DFT results

## InGaZnO4 in a low-density amorphous state at 4.75 g/cm³, O atom (neighbours Ga at 1.86 Å (which has 3 O), Zn at 1.88 Å (4 O), In at 2.23 Å (6 O), Zn at 2.31 Å (5 O); 2.87 Å from the defect) at interstitial H (charge -1; as H on metal; nearest metals Ga at 1.6 Å, Zn at 2.4 Å, Ga at 3.3 Å, Zn at 3.4 Å and Zn at 3.5 Å)
HSE06 on r2SCAN geometries results
remark: such values missed their lab check; a learned potential made the glass; usually not the lowest form at this charge
¹⁷O NMR quadrupolar coupling parameter C_Q: 3.91 MHz
EFG tensor asymmetry: 0.37

## amorphous phase of In-Ga-Zn-O with 2:2:1 cation stoichiometry, O atom (bonded to 1 In, 2 Ga and 1 Zn; 2.36 Å from the defect) at interstitial H (charge +1; as a hydroxyl; nearest metals Ga at 2.4 Å, Zn at 2.5 Å, Ga at 2.5 Å, Ga at 2.8 Å and In at 2.9 Å)
HSE06 on r2SCAN geometries results
remark: such values missed their lab check; a learned potential made the glass; includes a lasting rearrangement of the glass
¹⁷O NMR quadrupolar coupling parameter C_Q: 4.01 MHz

## amorphous In-Ga-Zn oxide (In:Ga:Zn = 1:3:6), O atom (bonded to 1 In and 2 Ga at 1.88 to 2.13 Å), defect-free, quenched sample 1
r2SCAN meta-GGA results
remark: such values missed their lab check; a learned potential made the glass
¹⁷O NMR quadrupolar coupling parameter C_Q: 5.37 MHz
EFG tensor asymmetry: 0.23

## amorphous In-Ga-Zn oxide (In:Ga:Zn = 4:2:3), O atom (bonded to 1 In, 2 Ga and 1 Zn; 3.28 Å from the defect) at interstitial H (charge -1; as a hydroxyl; nearest metals Zn at 2.4 Å, Ga at 2.5 Å, Zn at 3.0 Å, In at 3.2 Å and Ga at 3.3 Å)
HSE06 on r2SCAN geometries results
remark: such values missed their lab check; a learned potential made the glass; it may ionize in a larger cell; metals trap two of the electrons, and in HSE06 such forms are almost never as stable as charge +1; includes a lasting rearrangement of the glass
¹⁷O NMR quadrupolar coupling parameter C_Q: -2.49 MHz

## amorphous phase of In-Ga-Zn-O with 3:1:2 cation stoichiometry, O atom (bonded to 2 In and 1 Zn at 1.92 to 2.10 Å), melt-quench model no. 1, without defects
HSE06 on r2SCAN geometries results
remark: such values missed their lab check; a learned potential made the glass
¹⁷O NMR quadrupolar coupling parameter C_Q: 4.39 MHz

## amorphous phase of In-Ga-Zn-O with 1:1:2 cation stoichiometry, O atom (bonded to 1 In, 1 Ga and 1 Zn; 3.25 Å from the defect) at an O vacancy (charge 0; the missing O was bonded to 1 In and 2 Ga; nearest metals Ga at 1.5 Å, Ga at 1.6 Å, In at 2.3 Å, Zn at 3.1 Å and Ga at 3.4 Å)
LAK on r2SCAN geometries results
remark: such values missed their lab check; a learned potential made the glass
¹⁷O NMR quadrupolar coupling parameter C_Q: 5.17 MHz

## amorphous phase of In-Ga-Zn-O with 4:1:1 cation stoichiometry, O atom (bonded to 3 In; 3.38 Å from the defect) at interstitial H (charge -1; as H on metal; nearest metals In at 1.9 Å, In at 2.1 Å, In at 2.9 Å, In at 3.0 Å and Zn at 3.4 Å)
HSE06 on r2SCAN geometries results
remark: such values missed their lab check; a learned potential made the glass; usually not the lowest form at this charge
¹⁷O NMR quadrupolar coupling parameter C_Q: 3.60 MHz

## amorphous phase of In-Ga-Zn-O with 2:1:1 cation stoichiometry, O atom (bonded to 1 In, 1 Ga and 1 Zn; 2.46 Å from the defect) at an O vacancy holding two H (charge +2; as one H on metal and a hydroxyl; the missing O was bonded to 3 In and 1 Zn; nearest metals Zn at 1.8 Å, In at 2.1 Å, In at 2.4 Å, In at 2.4 Å and Ga at 3.8 Å)
LAK on r2SCAN geometries results
remark: such values missed their lab check; a learned potential made the glass
¹⁷O NMR quadrupolar coupling parameter C_Q: 4.83 MHz